Computed values

RPBE-D3//r²SCAN+rVV10 predicts that NH3 on GaN(0001) carrying F at a 3:4 ratio to the top Ga atoms (not dissociated, surface concentration 0.95E14 cm-2) (remark: not checked against measurements; the slab has an unscreened polarization field; a bond of the surface opens) has an adsorption energy (negative if bound) of -2.39 eV.

r²SCAN+rVV10//rev-vdW-DF2 predicts that Co(Me-amd)2 adsorbed on Si-terminated CoSi2(111) (Me-amd: N,N'-dimethylacetamidinate) (remark: the same calculation in rev-vdW-DF2 missed its lab check; may be bound too weakly, as this method favours another spin) has an adsorption energy (negative if bound) of -4.21 eV and a formation energy (against Co(s), CH4(g), NH3(g) and H2(g)) of 7.63 eV.

HSE06-D3//r²SCAN+rVV10 predicts that AsH2(tBu) adsorbed on α-cristobalite SiO2(101) with 4.9 single silanols per nm² (not dissociated, surface concentration 0.61E14 cm-2) (remark: the same calculation in r2SCAN+rVV10 missed its lab check) has an adsorption energy (negative if bound) of -0.64 eV.

rev-vdW-DF2 predicts that atomic Br adsorbed on Mo(110) precovered with 3.6 Br per nm² (1.12 nm² cell) (remark: this method missed its lab check on clean surfaces) has an adsorption energy (negative if bound) of -3.86 eV and a change in adsorption energy from the clean surface (positive if weaker) of 0.19 eV.

ωB97M-V//r²SCAN+rVV10 predicts that SiMe3(OMe) adsorbed on bare α-MoO3(010) (not dissociated, surface concentration 0.77E14 cm-2) (remark: not checked against measurements; at best metastable, as a reacted form is lower in r2SCAN+rVV10) has an adsorption energy (negative if bound) of -0.37 eV.

RPBE//rev-vdW-DF2 predicts that MoOCl3 adsorbed on Mo/N-terminated β-Mo2N(001) (remark: the same calculation in rev-vdW-DF2 missed its lab check) has an adsorption energy (negative if bound) of -3.68 eV and a formation energy (against Mo(s), HCl(g), H2O(g) and H2(g)) of -4.32 eV.

rev-vdW-DF2 gives C2H4 adsorbate on a clean TiSi2(001) substrate (C54 phase) (not dissociated, surface concentration 0.64E14 cm-2) (remark: not checked against measurements; the thin slab distorts; the surface is metastable, as it has a lower form) an adsorption energy (negative if bound) of -1.48 eV.

rev-vdW-DF2//r²SCAN+rVV10 gives GaMe3 adsorbed on bare monoclinic HfO2(001) (not dissociated, surface concentration 0.95E14 cm-2) (remark: not checked against measurements; the surface is metastable, as it has a lower form) an adsorption energy (negative if bound) of -1.22 eV.

rev-vdW-DF2//r²SCAN+rVV10 gives SiH2(NHtBu)2 adsorbed on bare monoclinic ZrO2(-111) (not dissociated, surface concentration 0.75E14 cm-2) (remark: not checked against measurements) an adsorption energy (negative if bound) of -1.94 eV.

r²SCAN+rVV10 gives CH4 adsorbed on bare NiAl(110) (coverage 1.08 per nm², intact) (remark: this method missed its lab check) an adsorption energy (negative if bound) of -0.12 eV.

HSE06-D3//r²SCAN+rVV10 gives the AlCl3/β-Si3N4(0001) adsorption system, bare surface (not dissociated, surface concentration 0.67E14 cm-2) (remark: not checked against measurements; counts from the monomer, though the vapour can be largely dimers; the surface is metastable, as it has a lower form; at best metastable, as a reacted form is lower in r2SCAN+rVV10) an adsorption energy (negative if bound) of -4.51 eV.

RPBE-D3//r²SCAN+rVV10 predicts that atomic F adsorbed on AlN(0001), with NH2 on three in four of the top Al atoms and NH3 on the rest (surface coverage 1.00 /nm²) (remark: not checked against measurements; the slab has an unscreened polarization field) has an adsorption energy (negative if bound) of -2.36 eV and an adsorption energy (against half a free F2 molecule) of -1.38 eV.